Computed values

tetragonal IrPd [#141] was studied in DFT-PBEsol, where its calculated energy band gap equals 0.00 eV.